r²SCAN+rVV10 predicts that the (0001) surface of Sb4Te2Se (space group R-3m) has a WF of 4.3 eV.
r2SCAN meta-GGA gives tetragonal AgGaGeS₄ (space group I-4) a magnetic moment per atom of 0.0 μB per atom.
r²SCANh gives chalcopyrite CuBSe₂ a theoretical bandgap energy of 2.3 eV.
r2SCAN meta-GGA predicts that rhombohedral TlDyTe₂ (space group R-3m) (remark: 4f moments left out) has a magnetic moment per atom of 0.0 μB per atom.
r²SCAN+rVV10 gives the (10-17) surface of LiNO3 (space group R-3c) a surface energy γ of 0.4 J m⁻².
r2SCAN meta-GGA gives Zn2SiO4-III (space group Pnma) an average sound velocity vm of 3.35 km/s, a maximum sound velocity over all directions of 6.01 km/s, a minimum sound velocity over all directions of 2.57 km/s, an acoustic impedance Z (polycrystal) of 24.3 MRayl and a Cahill–Watson–Pohl κL,min at room temperature of 1.05 W/(m K).
r²SCAN+rVV10 predicts that BaNiO3-type BaZrSe₃ has a ΔHf of -1.9 eV/atom.
r²SCAN+rVV10, with independent particles predicts that rhombohedral Nb₅Al₂C₃ (space group R-3m) has a k_film(193 nm) of 2.44 and a film refractive index at 193 nm of 2.06.
r2SCAN meta-GGA gives RhGa2 (space group Fm-3m) a magnetic moment per atom of 0.0 μB per atom.
r2SCAN meta-GGA gives Gd2AsO5 (space group P-1) a ρ_calc of 6.55 g/cc, an E_hull (compound itself excluded from the hull) of 93 meV/atom and a cohesive energy of the solid of 5.98 eV/atom.
HSE06+D3 gives ilmenite CdSnO₃ a V/N of 13 A^3/atom.
r2SCAN meta-GGA predicts that Cs3Mo2O7Br (space group P63/mmc) has a ΔHf of -2.2 eV/atom.